Calculated properties

DFT-r2SCAN run on In-Ga-Zn oxide (amorphous, 3:2:1 metal atomic ratio), O atom (bonded to 2 In and 2 Ga; 2.44 Å from the defect) at an O vacancy holding two H (charge 0; as two H on metals; the missing O was bonded to 1 In and 2 Ga; nearest metals Ga at 2.1 Å, In at 2.1 Å, Ga at 2.4 Å, Ga at 3.2 Å and In at 3.7 Å) (remark: not checked against measurements; a learned potential made the glass; with the core hole its sign may differ) finished: initial-state contribution to the O 1s binding energy shift from the average over O atoms in the defect-free film = 0.08 eV, initial-state contribution to the O 1s binding energy shift, referenced to the same atom with no defect present = -0.16 eV
DFT-r2SCAN run on In-Ga-Zn oxide (amorphous, 4:2:3 metal atomic ratio), O atom (bonded to 3 In and 1 Zn; 2.85 Å from the defect) at an O vacancy holding one H (charge -1; as H on metal; the missing O was bonded to 1 In, 1 Ga and 1 Zn; nearest metals Ga at 1.8 Å, Zn at 2.5 Å, In at 2.6 Å, Zn at 3.0 Å and In at 3.5 Å) (remark: not checked against measurements; a learned potential made the glass; it may ionize in a larger cell; metals trap two of the electrons, and in HSE06 such forms are almost never as stable as charge +1; without the cell's charged background, about 0.2 eV higher per unit of positive charge; with the core hole its sign may differ) finished: initial-state contribution to the O 1s binding energy shift from the average over O atoms in the defect-free film = 0.45 eV, initial-state contribution to the O 1s binding energy shift, referenced to the same atom with no defect present = 0.04 eV
DFT-r2SCAN run on In-Ga-Zn oxide (amorphous, 2:3:1 metal atomic ratio), O atom (bonded to 2 In and 2 Ga; 2.87 Å from the defect) at interstitial H (charge -1; as a hydroxyl; nearest metals Zn at 2.2 Å, In at 2.4 Å, In at 2.6 Å, In at 2.8 Å and Ga at 3.3 Å) (remark: not checked against measurements; a learned potential made the glass; metals trap two of the electrons, and in HSE06 such forms are almost never as stable as charge +1; without the cell's charged background, about 0.2 eV higher per unit of positive charge; with the core hole its sign may differ) finished: initial-state contribution to the O 1s binding energy shift from the average over O atoms in the defect-free film = 0.11 eV, initial-state contribution to the O 1s binding energy shift, referenced to the same atom with no defect present = -0.10 eV
DFT-r2SCAN run on amorphous-phase In₂O₃, O atom (bonded to 4 In; 2.74 Å from the defect) at an O vacancy (charge 0; the missing O was bonded to 4 In; nearest metals In at 1.9 Å, In at 2.0 Å, In at 2.4 Å, In at 2.5 Å and In at 3.6 Å) (remark: not checked against measurements; a learned potential made the glass; it may ionize in a larger cell; with the core hole its sign may differ) finished: initial-state contribution to the O 1s binding energy shift from the average over O atoms in the defect-free film = 0.11 eV, initial-state contribution to the O 1s binding energy shift, referenced to the same atom with no defect present = 0.25 eV
DFT-r2SCAN run on a-InGaO (In:Ga = 1:5), O atom (bonded to 3 Ga; 3.73 Å from the defect) at an O vacancy holding one H (charge +1; as H on metal; the missing O was bonded to 1 In and 2 Ga; nearest metals Ga at 1.9 Å, Ga at 2.1 Å, In at 2.2 Å, Ga at 3.6 Å and Ga at 3.6 Å) (remark: not checked against measurements; a learned potential made the glass; without the cell's charged background, about 0.2 eV higher per unit of positive charge; with the core hole its sign may differ) finished: initial-state contribution to the O 1s binding energy shift from the average over O atoms in the defect-free film = 0.05 eV, initial-state contribution to the O 1s binding energy shift, referenced to the same atom with no defect present = -0.01 eV
DFT-r2SCAN run on amorphous In-Ga-Zn oxide (In:Ga:Zn = 1:4:1), O atom (neighbours Ga at 1.87 Å (which has 4 O), Zn at 1.97 Å (4 O), Zn at 2.08 Å (4 O), Ga at 2.10 Å (5 O); 2.49 Å from the defect) at interstitial H (charge -1; as H on metal; nearest metals Ga at 1.7 Å, Zn at 1.8 Å, Ga at 2.8 Å, Ga at 3.0 Å and Ga at 3.1 Å) (remark: not checked against measurements; a learned potential made the glass; usually not the lowest form at this charge; without the cell's charged background, about 0.2 eV higher per unit of positive charge; with the core hole its sign may differ) finished: initial-state contribution to the O 1s binding energy shift from the average over O atoms in the defect-free film = -0.10 eV, initial-state contribution to the O 1s binding energy shift, referenced to the same atom with no defect present = -0.63 eV
DFT-r2SCAN run on amorphous In-Zn oxide (In:Zn = 5:1), O atom (bonded to 4 In; 2.95 Å from the defect) at an O vacancy holding one H (charge +1; as H on metal; the missing O was bonded to 3 In; nearest metals In at 2.0 Å, In at 2.3 Å, In at 2.3 Å, Zn at 3.0 Å and In at 3.4 Å) (remark: not checked against measurements; a learned potential made the glass; without the cell's charged background, about 0.2 eV higher per unit of positive charge; with the core hole its sign may differ) finished: initial-state contribution to the O 1s binding energy shift from the average over O atoms in the defect-free film = 0.68 eV, initial-state contribution to the O 1s binding energy shift, referenced to the same atom with no defect present = 0.20 eV
DFT-r2SCAN run on amorphous In-Ga oxide (In:Ga = 1:2), O atom (bonded to 2 In and 2 Ga; 2.79 Å from the defect) at interstitial H (charge +1; as a hydroxyl; nearest metals Ga at 2.3 Å, Ga at 2.5 Å, Ga at 2.6 Å, In at 2.8 Å and In at 2.9 Å) (remark: not checked against measurements; a learned potential made the glass; without the cell's charged background, about 0.2 eV higher per unit of positive charge; with the core hole its sign may differ) finished: initial-state contribution to the O 1s binding energy shift from the average over O atoms in the defect-free film = -0.29 eV, initial-state contribution to the O 1s binding energy shift, referenced to the same atom with no defect present = 0.07 eV